1. gas-phase reaction e + Ta(OH) → Ta⁺ + OH + 2e: PBE0-D3(BJ)//ωB97X-D3(BJ) (remark: not checked against measurements; an atom's spin-orbit lowering may be too small) minimum energy thermochemically required for the reaction at 0 K 12.10 eV
2. Hf impurity at the Sigma 3 (112) symmetric tilt boundary about [1-10] in bcc Mo, most energetically favourable site, 1 impurity atom per 0.73 nm²: r²SCAN minimum Hf-Mo distance from the solute 2.79 Å, q_Bader of the Hf solute 1.20 e, Voronoi atomic volume of segregated Hf 17.0 Å³
3. amorphous HfO2 surface with an F coverage of 6.7 nm⁻², reaction Hf(acac)2* + 2 F* → Hf vacancy + HfF2(acac)2(g) at a top Hf atom (originally bonded to 5 F and 1 O), 1.19 nm² supercell: ωB97M-V//r2SCAN+rVV10 (remark: not checked against measurements; a state may be metastable; crowded by its periodic images; one patch of a glass that a learned potential made; the surface is metastable, as it has a lower form) ΔE_des of the etch product 4.51 eV
4. gas-phase reaction TaH → Ta + H: a collision-limit estimate on PBE0-D3(BJ) (remark: not checked against measurements; spin-orbit coupling is treated only roughly; a ground state's spin is unsure) upper limit of log10 k∞ (k∞ in s⁻¹) at 200 °C -10.0, upper limit of log10 k∞ (k∞ in s⁻¹) at 300 °C -5.6, upper limit of log10 k∞ (k∞ in s⁻¹) at 400 °C -2.6
5. zinc blende Ge0.5Si0.5, point defect N_Ge, ordered approximant, charge state q = -1, with N off-centering: r²SCAN (remark: its structure depends on the supercell's size) d(N–Si) for the 3 closest Si neighboring N or its starting site 1.83 Å, spring constant for stretching between nitrogen and each of the 3 closest silicon atoms adjacent to it or to its initial position 9.1 eV/Å², d(N–Si) for the 4th closest Si atom among the neighbours of N and of its initial site 3.11 Å, N–Si stretching force constant for the 4th nearest Si among the neighbors of N and of its initial site 1.2 eV/Å²
6. amorphous Si2N2O with 1.7 NH2, 3.4 OH and 3.4 NH per nm², surface N atom (bonded to 2 H and 2 Si; donating an H bond to Cl, donating an H bond to N; 2.1 Å below the adsorbate-free surface's top heavy atom) beside reacted HCl (split into Cl (with no bond to the surface) and H (on N)), coverage 0.85 per nm²: HSE06 ΔSCF on r2SCAN+rVV10 geometries (remark: its lab check passed, but had no case like this; one small patch, and a learned potential made the glass; the surface is metastable, as it has a lower form; other products may be lower) N 1s XPS peak position on a binding-energy scale zeroed at the adsorbate-free surface's vacuum level and calibrated with one measured line 404.25 eV, N 1s BE shift from the substrate signal 1.99 eV
7. substrate-free ZrO2 film 3 cation layers thick, cut parallel to the (-111) plane of the monoclinic P21/c crystal, in-plane lattice: relaxed, reference area: as cut, surfaces: bare: r2SCAN+rVV10 (remark: not checked against measurements) distance between cation planes 1 and 2, counting inward from the surface (average of top and bottom faces) 3.209 Å
8. initially unpassivated ruthenium (10-10) surface with oxygen adsorbed to an areal density of 17.4 atoms/nm², removal of one surface atom as Ru(g), 0.92 nm² supercell: RPBE//r2SCAN+rVV10 (remark: not checked against measurements; a rebuilt layer, which a real surface needn't reach; an upper bound; r2SCAN+rVV10's magnetism here may be an artefact) E_removal (easiest site found, any ligands from the surface) 7.01 eV